compound  space group  system  functional  remark  result  measured
Sr2AgGeSi2  Fmmm  neutral Sr vacancy (next to 2 Ag, 2 Ge and 8 Si), 24-atom cell, from the pure elements  rMS-RPBEl  doubtful: it includes the strain energy of another functional's geometry  ΔE_f 3.26 eV  -
NTiZr3  R-3m  O_N defect, 1 out of 7  r²SCAN  -  substitution energy E_sub -2.07 eV  -
AsCoPd5  P4/mmm  V_Co^0 defect, 28-atom supercell, elemental reference states  r2SCAN+rVV10  doubtful: it includes the strain energy of another functional's geometry  ΔE_f 1.50 eV  -
ordered InP0.5Sb0.5  I-42d  -  GAM  -  isotropic shear modulus μ (Hill approximation) 25.76 GPa; aggregate Young's modulus Y (VRH) 63.85 GPa; stiffness matrix element C11 65.05 GPa; stiffness matrix element C12 28.52 GPa; stiffness matrix element C13 29.22 GPa; stiffness matrix element C33 63.61 GPa  -
molybdenum(IV) telluride (MoTe2)  -  vanadium substitutional on molybdenum in a sheet, 1 out of 12  rev-vdW-DF2  -  computed largest gap near E_F 0.979 eV; computed highest occupied to lowest unoccupied eigenvalue gap 0.000 eV  -
Al3As2Sb  P6_3mc  -  MACE-MPA-0+D3(BJ) (machine-learned potential)  -  stiffness matrix element C44 28.20 GPa; Hill-averaged Poisson ratio 0.324; Vickers hardness (empirical model) 4.726 GPa; longitudinal sound velocity v_l (polycrystalline) 5.494 km/s; v_t (polycrystal) 2.806 km/s; Debye temperature derived from elastic moduli 322.0 K  -
tungstia (WO3)  P6_3cm  N_O defect (next to 1 W), 1 out of 18  HSE  -  computed largest gap near E_F 1.465 eV; computed highest occupied to lowest unoccupied eigenvalue gap 1.465 eV; total spin magnetic moment of the cell 1 μ_B; max. atomic spin moment m_s 0.562 μ_B  undoped WO3 (phase not stated): band gap = 2.8 eV (orthorhombic)
AgTiZr (100) surface  P4/nmm  film thickness 10.4 Å  PBEsol+DMFT  -  computed energy band gap 0.00 eV  -
Al3B2Fe4  P4/mmm  -  r²SCAN  -  average DOS within approximately ±0.4 eV of the Fermi level 0.418 states/eV per atom  -
GaAlS2Se  Cm  Si substituting for Al, 1 in 6  r2SCAN+rVV10  doubtful: it includes the strain energy of another functional's geometry  substitution energy E_sub 3.12 eV  -
Pb5CdS6  C2/m  In substituting for Pb (site 3 of 3), 1 in 15  BEEF-vdW  doubtful  substitution energy E_sub 0.56 eV  -
Co8Fe2MnNi (010) surface  Cmm2  film thickness 15.7 Å  HSE12  doubtful  workfunction 3.99 eV  -